## silicon-containing [1-10] symmetric tilt boundary Σ11(332) in bcc tungsten, substituting for W, 1.06 solute atoms per nm²
LAK + Landauer transport results
remark: the same calculation in r2SCAN missed its lab check on pure metals' clean boundaries; may not be converged
specific resistance added to the clean boundary's: -0.46 fΩ m²
specific resistance: 1.76 fΩ m²
mean electron reflection probability: 56.4 %
Landauer conductance per area: 0.3197 ×10¹⁵ S/m²

## Mn-decorated Σ3(112)/[1-10] STGB in fcc-Rh, substituting for Rh, 2.83 solute atoms per nm²
r2SCAN + Landauer transport results
remark: this method missed its lab check on pure metals' clean boundaries; the solute hardly binds there; the solute's site lies off the boundary plane; what a magnetic solute adds depends strongly on the functional; may not be converged
specific resistance added to the clean boundary's: 0.11 fΩ m²
specific resistance: 0.478 fΩ m²
mean electron reflection probability: 52.5 %
Landauer conductance per area: 1.099 ×10¹⁵ S/m²

## fcc Cu Σ27 (115)[1-10] STGB with Ta, substituting for Cu, 3.01 solute atoms per nm²
LAK + Landauer transport results
remark: the same calculation in r2SCAN missed its lab check on pure metals' clean boundaries; may depend on the cell's size; may not be converged
specific resistance added to the clean boundary's: 0.332 fΩ m²
specific resistance: 0.456 fΩ m²
mean electron reflection probability: 33.9 %
Landauer conductance per area: 0.7439 ×10¹⁵ S/m²

## Cu substituting for Ni at the (101) twin boundary in MnP-type NiSi, 1.98 solute atoms per nm²
r2SCAN + Landauer transport results
remark: this method missed its lab check on pure metals' clean boundaries; a lower structure may exist; may not be converged
specific resistance added to the clean boundary's: -0.53 fΩ m²
specific resistance: 1.15 fΩ m²
mean electron reflection probability: 41.7 %
Landauer conductance per area: 0.3638 ×10¹⁵ S/m²

## W-for-Si substitution at the Σ9 (221)[1-10] STGB of fluorite-structured CoSi2, 0.79 solute atoms per nm²
LAK + Landauer transport results
remark: the same calculation in r2SCAN missed its lab check on pure metals' clean boundaries; may not be converged
specific resistance added to the clean boundary's: 0.6 fΩ m²
specific resistance: 2.65 fΩ m²
mean electron reflection probability: 68.1 %
Landauer conductance per area: 0.2569 ×10¹⁵ S/m²

## Co on the Al site at the Σ11 (113)[1-10] symmetric tilt GB in L1_2 Al3Sc, 0.9 solute atoms per nm²
r2SCAN + Landauer transport results
remark: this method missed its lab check on pure metals' clean boundaries; the solute hardly binds there; the solute's site lies off the boundary plane; what a magnetic solute adds depends strongly on the functional; the functionals differ on the solute's moment; may not be converged
specific resistance added to the clean boundary's: 0.030 fΩ m²
specific resistance: 1.77 fΩ m²
mean electron reflection probability: 50.3 %
Landauer conductance per area: 0.2841 ×10¹⁵ S/m²

## bcc Mo Σ7(321)[-111] symmetric tilt GB with Ag solute, substituting for Mo, 1.08 solute atoms per nm²
PBEsol + Landauer transport results
remark: the same calculation in r2SCAN missed its lab check on pure metals' clean boundaries; may not be converged
specific resistance added to the clean boundary's: 0.056 fΩ m²
specific resistance: 0.794 fΩ m²
mean electron reflection probability: 49.5 %
Landauer conductance per area: 0.6229 ×10¹⁵ S/m²